DFT results

* FeGeS (P21/c): r2SCAN meta-GGA formation energy per atom -0.18 eV per atom
* Mn₂InGaO₆ (R3): r2SCAN+U formation energy per atom -1.99 eV per atom
* NiAgSn₆ (R-3): r2SCAN meta-GGA formation energy per atom 0.10 eV per atom
* La2Mg3Sn2 (C2/m): r2SCAN meta-GGA formation energy per atom -0.53 eV per atom
* Hf₂NbGa (P4/mmm): r2SCAN meta-GGA formation energy per atom -0.27 eV per atom
* Rb3Tl3PbO8 (R-3m): r2SCAN meta-GGA formation energy per atom -1.12 eV per atom
* rhombohedral Li₃In₂(PO₄)₃: r2SCAN meta-GGA formation energy per atom -2.38 eV per atom
* Cu₂GaF₆ (Pnnm): r2SCAN+U formation energy per atom -2.16 eV per atom
* Ni₁₃Rh₂ (P-1): r2SCAN meta-GGA formation energy per atom 0.01 eV per atom
* Sc₅TiRu₆ (Immm): r2SCAN meta-GGA formation energy per atom -0.61 eV per atom
* C₁₃H₉NO₂ (P2₁): r2SCAN+rVV10 formation energy per atom -0.15 eV per atom
* CuGe₁₃Si₁₇P (Pm): r2SCAN meta-GGA formation energy per atom 0.03 eV per atom